clean Ru(0001), N atom (bonded to 2 C and Hf, and to Ru of the surface; one of 3 alike) of intact adsorbed Hf(NEtMe)4, coverage 0.63 × 10¹⁴ cm⁻² by RPBE ΔSCF on r2SCAN+rVV10 geometries (remark: its lab check passed, but had no case like this) → N 1s binding energy (referenced to the Fermi level, calibrated to one measured line) 398.63 eV
hydroxylated monoclinic ZrO2(-111), with 4.5 bridging OH per nm², N atom (in C4H13N2OZr; bonded to 2 C and Zr, and to Zr of the surface) of the adsorbed product of the step O-Zr(NMe2)3* + H2O → O-Zr(NMe2)2(OH)* + HNMe2 (earlier: Zr(NMe2)4 binds at O-H and loses NMe2 as HNMe2), coverage 0.75 per nm² by HSE06 ΔSCF on r2SCAN+rVV10 geometries (remark: its lab check passed, but had no case like this; the product may have lower forms) → binding energy Eb of the nitrogen 1s level with respect to the vacuum level of the surface without adsorbates (calibrated to one measured line) 402.69 eV
clean a-InGaZnO₄ slab, N atom (bonded to 2 C and Zr) of intact adsorbed ZrCp(NMe2)3, coverage 0.86 × 10¹⁴ cm⁻² by PBEsol ΔSCF on r2SCAN+rVV10 geometries (remark: its lab check passed, but had no case like this; one small patch, and a learned potential made the glass; at best metastable, as a reacted form is lower) → binding energy Eb of the nitrogen 1s level with respect to the vacuum level of the surface without adsorbates (calibrated to one measured line) 403.46 eV
hydroxylated monoclinic HfO2(-111), with 2.3 terminal OH and 2.3 bridging OH per nm², N atom (bonded to 2 C and Si; accepting an H bond from O) of intact adsorbed SiH3(NiPr2), coverage 0.76 per nm² by HSE06 ΔSCF on r2SCAN+rVV10 geometries (remark: its lab check passed, but had no case like this) → binding energy Eb of the nitrogen 1s level with respect to the vacuum level of the surface without adsorbates (calibrated to one measured line) 403.04 eV
α-SiO₂(0001) (quartz) with 9.7 geminal Si–OH groups per nm², N atom (in C11H25HfN3; bonded to H, 2 C and Hf; donating an H bond to O; N-C 1.47 to 1.48 Å, N-Hf 2.31 Å) of reacted HfCp(NMe2)3 (turned into C11H25HfN3 (with H2 from the slab, on O)), coverage 0.70 × 10¹⁴ cm⁻² by r2SCAN ΔSCF on r2SCAN+rVV10 geometries (remark: its lab check passed, but had no case like this; other products may be lower) → binding energy Eb of the nitrogen 1s level with respect to the vacuum level of the surface without adsorbates (calibrated to one measured line) 405.35 eV
clean Cu(111), N atom (bonded to H, C and N) of intact adsorbed 1,2,4-triazole, coverage 1.14 × 10¹⁴ cm⁻² by PBEsol ΔSCF on r2SCAN+rVV10 geometries (remark: its lab check passed, but had no case like this) → N 1s binding energy (referenced to the Fermi level, calibrated to one measured line) 401.34 eV
β-Si₃N₄ (0001) facet functionalized with NH₂ at 6.0/nm² and NH at 6.0/nm², surface N atom (bonded to H and Si, and to Hf of the adsorbate; accepting an H bond from N; 0.1 Å above the adsorbate-free surface's top heavy atom) beside the adsorbed product of the step N-H* + Hf(OtBu)4 → N-Hf(OtBu)3* + tBuOH, coverage 0.67 × 10¹⁴ cm⁻² by HSE06 ΔSCF on r2SCAN+rVV10 geometries (remark: its lab check passed, but had no case like this; the product may have lower forms) → binding energy Eb of the nitrogen 1s level with respect to the vacuum level of the surface without adsorbates (calibrated to one measured line) 400.52 eV, N 1s CLS relative to the substrate component 0.08 eV
TaN(001)/amorphous Al₂O₃/TaN(001), N atom (bonded to 6 Ta at 2.20 to 2.27 Å; 4.4 Å into the electrode from the electrode's outer plane) in a stack by r2SCAN ΔSCF (remark: atoms' shifts narrowly missed their lab check; one small model of the interface; the stack has a lower, rebuilt form) → N 1s binding energy relative to the Fermi level, calibrated to one measured line 398.01 eV, relative N 1s binding energy (mean line inside the electrode set to zero) 0.01 eV
HfO₂/SiO₂ (both amorphous) between (001)-oriented TiN electrodes with O added at an areal density of 1.7 nm⁻², N atom (bonded to 6 Ti at 2.09 to 2.13 Å; 3.0 Å from the defect's centre; 2.1 Å into the electrode from the electrode's outer plane against the amorphous HfO2) at O on N's site (4.2 Å into the electrode from the electrode's outer plane against the amorphous HfO2) in a stack by PBEsol ΔSCF on r2SCAN geometries (remark: atoms' shifts narrowly missed their lab check; one small model of the interface) → N 1s binding energy relative to the Fermi level, calibrated to one measured line 397.54 eV, ΔBE of N 1s (reference: mean line inside the electrode, defect absent) 0.14 eV, ΔE_init(N 1s) relative to the mean binding energy inside the electrode of the defect-free cell 0.09 eV, core-hole relaxation part of the N 1s chemical shift with respect to the average line inside the electrode in the pristine structure 0.05 eV
structurally distorted (100)-oriented cubic TaN with a bare surface, N atom (bonded to 2 C and Si, and to Ta of the surface) of intact adsorbed SiMe3(NMe2), coverage 0.65 × 10¹⁴ cm⁻² by r2SCAN ΔSCF on r2SCAN+rVV10 geometries (remark: its lab check passed, but had no case like this; the thin slab distorts; the surface is metastable, as it has a lower form; the slab is probably too thin, so it may be 0.4 eV off; at best metastable, as a reacted form is lower; the hole is probably overscreened in this small cell) → N 1s binding energy (referenced to the Fermi level, calibrated to one measured line) 400.77 eV, N 1s CLS relative to the substrate component 2.35 eV, N 1s XPS shift due to final-state effects, measured from the substrate's own peak 1.60 eV
bare GaN(10-10), surface N atom (bonded to H and 3 Ga; level with the adsorbate-free surface's top heavy atom) beside reacted H2S (split into SH (on Ga) and H (on N)), coverage 1.01 per nm² by PBEsol ΔSCF on r2SCAN+rVV10 geometries (remark: its lab check passed, but had no case like this; other products may be lower) → binding energy Eb of the nitrogen 1s level with respect to the vacuum level of the surface without adsorbates (calibrated to one measured line) 402.91 eV, N 1s CLS relative to the substrate component 0.83 eV
bare, unpassivated (100) TiN, surface N atom (bonded to 5 Ti, and to Si of the adsorbate; level with the adsorbate-free surface's top heavy atom) beside intact adsorbed Si2H6, coverage 0.86 × 10¹⁴ cm⁻² by r2SCAN ΔSCF on r2SCAN+rVV10 geometries (remark: its lab check passed, but had no case like this) → N 1s binding energy (referenced to the Fermi level, calibrated to one measured line) 397.49 eV, N 1s CLS relative to the substrate component 0.28 eV, initial-state N 1s chemical shift referenced to the substrate signal 0.03 eV, N 1s XPS shift due to final-state effects, measured from the substrate's own peak 0.25 eV
Mo(110), with half a layer of O in threefold hollows (2×1), N atom (in NH2; bonded to 2 H, and to 2 Mo of the surface) of the adsorbed product of the step NH3 → NH2* + H* (NH3 dissociates at a bond to H), coverage 0.89 per nm² by RPBE ΔSCF on r2SCAN+rVV10 geometries (remark: the product may have lower forms) → N 1s binding energy (referenced to the Fermi level, calibrated to one measured line) 398.05 eV
clean Si-Co-Si trilayer-terminated CoSi₂(111), N atom (in N2; bonded to N) of reacted N2O (split into N2 (on Co) and O (on Si)), coverage 0.91 × 10¹⁴ cm⁻² by PBEsol ΔSCF on r2SCAN+rVV10 geometries (remark: its lab check passed, but had no case like this; other products may be lower) → N 1s binding energy (referenced to the Fermi level, calibrated to one measured line) 398.59 eV
gaseous nitric acid (HNO3), N atom (bonded to 3 O), in the isolated-molecule limit by HSE06 ΔSCF on r2SCAN+rVV10 geometries → binding energy Eb of the nitrogen 1s level with respect to the vacuum level on a scale anchored to one measured peak 414.79 eV, nitrogen 1s core-electron binding energy shift (ΔCEBE) from N bonded to 3 H in gaseous NH₃ 9.27 eV
amorphous Al₂O₃ sandwiched between TiN(001) electrodes with 5.2 additional O atoms/nm², N atom (bonded to 6 Ti at 1.97 to 2.55 Å; 2.2 Å from the defect's centre; 1.9 Å into the electrode from the electrode's outer plane) at interstitial O (3.2 Å into the electrode from the electrode's outer plane) in a stack by LAK ΔSCF on r2SCAN geometries (remark: atoms' shifts narrowly missed their lab check; one small model of the interface; the stack has a lower, rebuilt form) → N 1s binding energy relative to the Fermi level, calibrated to one measured line 396.25 eV, ΔBE of N 1s (reference: mean line inside the electrode, defect absent) -0.99 eV